Crystal, Symmetry, Method, Energy relative to the Cm order with 39% unlike pairs [meV/atom]
Ga4Se3S, Pm, PET-OMat-S+D3(BJ) (machine-learned potential), 0.320